First-principles data

compound, symmetry, system, method, remark, result
Ni2ScSi2 (1 0 0), I4/mmm, 5.7 Å film, PBE, -, mean distance to the closest neighbouring atom 2.356 Å; film thickness t from the outermost nuclear positions 4.152 Å; smallest interatomic separation 2.210 Å
AlN3ScY, P1, "neutral nitrogen-site vacancy (next to 3 Al, 2 Sc and 1 Y), 24-atom cell, from the pure elements", LDA, doubtful: it includes the strain energy of another functional's geometry, formation energy 4.08 eV